r2SCAN gives the (221) surface of Co5Ge3 in Cmmm (ending in CoGe over Co3Ge) a magnetic moment within the atomic spheres of the uppermost Co atoms of 1.33 Bohr magnetons. r2SCAN predicts that a (010) slab of Ag1 Al1 O2 in Pna2_1, orthorhombic (O termination above AgAl) has a filled surface-state position with respect to the VB maximum of 0.10 eV and a direction-averaged surface stress (tensile positive) of -0.8 N/m. r2SCAN gives a chemically disordered alloy of GdSc0.75Ga0.25O3 in Pnma, orthorhombic a mixing energy per atom (ΔE_mix) of 5.6 meV per atom, an alloy interaction parameter of 0.148 eV per shared site, a net spin magnetization of 0.00 Bohr magnetons per atom, a D_calc of 6.99 g/cm^3 and a relative volume of mixing ΔV_mix/V_Vegard of 0.1 %. r²SCAN+rVV10 predicts that Pd1 Si1 Te4 in C2/m, monoclinic has a N(E_F) with SOC of 0.18 per eV per atom. r2SCAN gives a (101) slab of In1 Pd2 Sr5 in I4/mcm, tetragonal (half a plane of Sr termination above Sr and Pd) a direction-averaged surface stress (tensile positive) of 0.4 N/m. r²SCAN with HSE06 band edges predicts that C_N in wurtsalt ZnZrN2 in P3m1, trigonal (Wyckoff position 1c (2/3, 1/3, 0.19), in equilibrium with the host's decomposition products) (remark: further charges may be stable) has a formation energy for E_F in the middle of the band gap of 1.95 eV. r²SCAN+rVV10 gives a (10-2) slab of As1 Bi3 S6 in P2_1/m, monoclinic (S termination above S and BiAsS2) a surface energy of 0.27 J m-2. r²SCAN+U predicts that the (011) surface of Co3(BO3)2 in Pnnm (ending in O over CoO) has a magnetic moment within the atomic spheres of the uppermost Co atoms of 2.51 Bohr magnetons.